r2SCAN predicts that a neutral F vacancy in CsPO2F2 [Pnma] (site 4c at 0.48 0.25 0.95, F-rich) has a defect formation energy of 5.4 eV.